According to optB88-vdW//r2SCAN+rVV10, a full inhibitor layer of bis(dimethylamino)dimethylsilane (bound by SiMe2(NMe2)2 + H* → SiC4H12N* + C2H7N) on a-SiO2 (4.1 OH/nm²) (supercell area 1.45 nm², surface density 2.1 molecules per nm²) (remark: r2SCAN+rVV10 missed its lab check on layers' densities and losses; one patch of a glass that a learned potential made; the slab has a lower form) has an average reaction energy per molecule of -1.25 eV and a ΔE for re-adding the most weakly bound molecule to the layer of -1.36 eV.
At the RPBE//r2SCAN+rVV10 level, a full inhibitor layer of bis(dimethylamino)dimethylsilane (bound by SiMe2(NMe2)2 → SiC6H17N2* + ½ H2) on pristine Ru(0001) (supercell area 1.57 nm², surface density 1.9 molecules per nm²) (remark: r2SCAN+rVV10 missed its lab check on layers' densities and losses) shows an average reaction energy per molecule of 1.39 eV and a ΔE for re-adding the most weakly bound molecule to the layer of 1.59 eV.